Simulation summary

## SnPbCd₂Br₄I₄ (P1̄), (100) plane strained biaxially by +1.5%
r²SCAN+rVV10 results
computed band gap: 2.39 eV

## InAl₃As₂Bi₂ (P3m1)
HSE06 hybrid DFT results
computed band gap: 0.00 eV

## Pd₃SnSSe₄ (P3m1)
HSE06 hybrid DFT results
computed band gap: 0.00 eV

## BaTaCoO₆ (P312), ↑↑↓
N12 results
computed band gap: 0.00 eV

## CuAlS2 (P63/mmc)
r2SCAN meta-GGA results
computed band gap: 1.79 eV
measured: CuAlS2 (I-42d): band gap = 3.4 eV

## BaMnAs₂O₈ (C2/m)
PBE0 results
computed band gap: 3.86 eV

## FeCoIn (P6₃/mmc)
LDA (VWN) results
computed band gap: 0.00 eV

## CsNpCuS₃ (Cmcm), uniaxial ε_[010] = +3%, ε⊥ = 0
DFT (PBEsol) results
computed band gap: 0.00 eV

## HfZrAg (P4/nmm)
SCAN results
computed band gap: 0.00 eV

## CAuClSe (Cmcm), -1.5% (010) biaxial strain, out-of-plane dimension fixed
HSE06+D3 results
computed band gap: 2.92 eV

## NaMnSi₂O₆ clinopyroxene, ferromagnetic configuration
r2SCAN meta-GGA results
remark: doubtful
computed band gap: 0.90 eV

## Li₂SrGeS₃Se (Cm), constrained to the Li₂BaGeS₃Se lattice
HSE06 hybrid DFT results
computed band gap: 3.07 eV